With r2SCAN meta-GGA, we obtain for YAu3Zn9 (space group C2/m) an electronic density of states at the Fermi level N(EF) of 0.35 per eV per atom.